When a carbon interstitial (C_i) in monoclinic ZrO2 (net magnetization 1 μB (q = -3), 0 μB (q = -4), metastable geometry for q = -3) is calculated with HISS (remark: one charge is never the lowest (negative U); the same atoms are lower as another defect; the host also self-traps holes; such values missed their lab check), the vertical optical emission energy, defect to valence band, charge -4 before capture is 2.78 eV and the vertical photoionization energy for hole emission from charge state -3 is 5.60 eV.